Calculated properties

formula	symmetry	case	functional	electronic DOS in a window of about ±0.4 eV centered on the Fermi energy [states/eV per atom]
Ag3BiSe4	C2/m	Sb substituting for Se (next to 4 Ag and 2 Bi), 1 in 16	r²SCAN	0.381